BaGeS2 (Pm, #6) was studied in PBEsol (remark: doubtful), where its static dielectric constant κ equals 22.2.

Within r²SCAN+D3(BJ)-ATM, wurtzite BeO (P63mc) (+2.25% shear strain between [1-100] and [11-20]) is found to have a static dielectric constant κ of 6.9. In the lab, unstrained BeO (P63mc) shows a static permittivity of 6.8 (99.5% BeO ceramic).